silicon boron lanthanum yttrium oxide glass (B/(Si+B+La+Y) = 0.2, La/(Si+B+La+Y) = 0.14, Y/(Si+B+La+Y) = 0.1) / r2SCAN+U with HSE06's shift (remark: a learned potential made the glass) / calculated Tauc band gap: 6.538 eV / n (λ = 633 nm): 1.640
Co1 Fe1 Ni1 Ti1 (space group Pmmm) / r2SCAN + spin-orbit coupling / Ti orbital magnetic moment (spin quantization axis along a): -0.013 Bohr magnetons / m_orb(Fe) for M ∥ b: 0.049 Bohr magnetons
Ir1 Sc3 Te2 Zr3 (space group P-62m) / r²SCAN / Vzz at the Ir nucleus: 28.8 ×10²¹ V/m² / asymmetry parameter η of the Ir EFG tensor: 0.00 / abs(CQ) for Ir: 567 MHz / highest Ir NQR frequency: 284 MHz
ordered Hf0.25Zr0.75O2 (space group I-42m), Nb dopant on a Hf site, at the chemical potential limit most favorable to the defect / r2SCAN with HSE06 band edges / midgap formation energy: -0.94 eV
Nb4AuC3 (space group P63/mmc) / r²SCAN / C44: 73.9 GPa
ScTi2V (space group P4/mmm) / r2SCAN + spin-orbit coupling / MAE/V: -0.063 MJ/m³ / magneto-crystalline anisotropy energy E_MCA: -0.029 meV per magnetic atom
Co3 Pt1 Zr2 (space group R-3m) / r²SCAN / Vzz at the Pt nucleus: -21.5 ×10²¹ V/m² / asymmetry parameter η of the Pt EFG tensor: 0.00
Cr3 Ni4 Rh4 (space group Immm) / r²SCAN / E above hull: 69 meV/atom / cohesive energy: 4.65 eV atom⁻¹ / density of states at the Fermi level: 1.02 per eV per atom / γ_bare: 26.3 mJ/(mol K²) / mass per unit volume: 9.76 g/cm3
ZnAlON (space group Pmc21), O vacancy, in equilibrium with the phases into which the crystal would decompose / r2SCAN with HSE06 band edges (remark: further charges may be stable) / E_form at the VBM (q = +2): -0.38 eV
La2BiO5 (space group P21/c), holes / HSE06 + spin-orbit coupling / 600 K Seebeck coefficient when doped to 1e+18 carriers per cubic centimeter: -4 μV K⁻¹
Ba2Pt4AuIn3 (space group P-4m2), 197Au Mössbauer spectrum / r²SCAN / ΔEQ(Au): 0.50 mm/s / Vzz at the Au nucleus: 4.69 ×10²¹ V/m² / asymmetry parameter η of the Au EFG tensor: 0.00
S-Se-Ga glass (38 at.% Se and 16 at.% Ga, balance S) / r2SCAN with HSE06's shift / calculated Tauc band gap: 1.707 eV
La2 Mn1 Pt4 Sb3 (space group P-4m2) / r²SCAN / asymmetry parameter η of the La EFG tensor: 0.07
Sc3Ru2PtGa3 (space group P-62m) / r²SCAN / Vzz at the Pt nucleus: 25.6 ×10²¹ V/m² / asymmetry parameter η of the Pt EFG tensor: 0.00
YTi2Ge2 (space group I4/mmm) / r²SCAN / θCW: 241 K
Ag2 Ba1 Cr1 S4 (space group I222) / r2SCAN + spin-orbit coupling / MAE/V: 0.044 MJ/m³ / magneto-crystalline anisotropy energy E_MCA: 0.052 meV per magnetic atom